DFT results

We ran LDA on neutral magnesium on the nickel site (Mg_Ni) in SrMg₁₁Ni (C2/m, #12) (52-atom cell, from the pure elements) (remark: doubtful: it includes the strain energy of another functional's geometry) and found that its formation energy is -0.2 eV.

When a neutral O vacancy (site 7 of 9) in TiNbO4 (Cm) (36-atom cell, from the pure elements) is calculated with PBEsol, the formation energy is 5.8 eV.

When a neutral O vacancy (site 1 of 2) in CdO (P63mc) (32-atom cell, O-rich) is calculated with HSE06 (remark: doubtful: it includes the strain energy of another functional's geometry), the formation energy is 2.5 eV.

We ran r2SCAN+D3(BJ)+SOC on neutral scandium on the barium site (Sc_Ba) in BaScB₂O₆ (R3̄, #148) (40-atom cell, from the pure elements) and found that its formation energy is 0.0 eV.